Mg4Na4Sb3P (Cm), neutral antimony-on-phosphorus antisite defect, pure-element reservoirs, 48-atom supercell by revPBE (remark: doubtful: it includes the strain energy of another functional's geometry) -> formation energy 0.3 eV
TiZrNi2O6 (R3), lithium incorporated on the nickel sublattice (site 1 of 2), site fraction 1/8 by PBE -> lattice constant a 5.207 Å, c 13.84 Å, average of the 6 shortest interatomic distances from the doping site 2.175 Å, ΔV_atom/V_atom -0.558 %
Al4CuPt(100) (I422), 12.2 Å thick film by EAM (force field) -> specific surface energy 1.3 J/m2
MoW3O12 (P4mm), neutral molybdenum-on-tungsten antisite defect (site 3 of 3), pure-element reservoirs, 32-atom supercell by revPBE (remark: doubtful: it includes the strain energy of another functional's geometry) -> formation energy 0.8 eV